monoclinic Cs$_{2}$PtI$_{4}$Cl$_{2}$ (C2/m) / r²SCAN / density ρ: 4.81 g/cm3 / E$_{hull}$ (compound itself excluded from the hull): 20 meV atom⁻¹ / E$_{coh}$: 2.77 eV atom⁻¹
orthorhombic ZrWN$_{2}$ (Pnma) / r²SCAN / bulk elastic modulus: 302 GPa
tetragonal Nb$_{2}$MoO$_{6}$ (P4$_{2}$/n) / r²SCAN / net magnetization: 0.0 μB per atom
tetragonal Ca$_{2}$La$_{3}$Fe$_{2}$Nb$_{2}$P$_{2}$N$_{7}$ (I4/mmm) / r²SCAN / cell volume per atom: 16 Å³/atom
triclinic Ag$_{2}$S$_{2}$O$_{5}$ (P1) / r2SCAN+rVV10 / net magnetization: 0.0 μB per atom
tetragonal CuMg$_{2}$GaS$_{4}$ (I$\bar{4}$2m) / HSE / theoretical E$_{g}$: 3.0 eV
wurtz-stannite Ag$_{2}$CdSiS$_{4}$ / r2SCAN+rVV10 / cell volume per atom: 22 Å³/atom
cubic Zr$_{3}$WN$_{6}$ (Ia$\bar{3}$) / r2SCANh / theoretical E$_{g}$: 1.9 eV
VO (Pmmn) / r2SCAN+rVV10 / theoretical E$_{g}$: 1.6 eV
monoclinic Na$_{4}$MgIn$_{2}$TiS$_{8}$ (C2/m) / HSE / density ρ: 3.37 g/cm3 / E$_{hull}$ (compound itself excluded from the hull): 19 meV atom⁻¹
orthorhombic LuB$_{3}$O$_{6}$ (Pca2$_{1}$) / HSE / theoretical E$_{g}$: 7.3 eV
cubic Sr$_{2}$Os$_{2}$O$_{7}$(110) (Fd$\bar{3}$m) / r²SCAN / IP: 4.6 eV
Ca3P2 (Pnma) / r²SCAN / E$_{form}$: -1.3 eV atom⁻¹; vs experimental value: Ca3P2 (phase not stated): formation enthalpy = -1.04 eV/atom
orthorhombic potassium aurate(III) (Pmmm) / HSE / theoretical minimum vertical gap between the valence and conduction bands: 3.40 eV
monoclinic FePSe (P2$_{1}$/c) / r²SCAN / net magnetization: 0.0 μB per atom
monoclinic SrSc$_{3}$As$_{3}$ (P2$_{1}$/m) / r²SCAN / cell volume per atom: 25 Å³/atom